Within HSE06, a complex of an O dopant on a N site and a H interstitial (O$_{N}$–H$_{i}$) in beta-Si$_3$N$_4$ (space group P6$_3$/m) (N sublattice position coordinated by 3 Si atoms, mean separation 1.74 Å, total spin magnetization 0 μB (charge state -2), 1 μB (charge state -3), metastable state of the -2 defect) (remark: it has rearranged away from the named sites; one charge is never the lowest (negative U); the pair isn't bound at some charges; from an extrapolated curve; such barriers missed their lab check, and real ones can be far lower) is found to have a ΔE$_b$ for e⁻ capture (Marcus), initial charge state -2 of 0.22 eV. Within r2SCAN, an O atom (bonded to 3 In at 2.10 to 2.14 Å) in amorphous ternary oxide containing indium and gallium in a mole ratio of 1 to 1 (defect-free, melt-quenched sample 7) (remark: such values missed their lab check; a learned potential made the glass) is found to have an electric quadrupole coupling constant C_Q of the O-17 nucleus of 5.26 MHz and an EFG asymmetry parameter η of 0.09.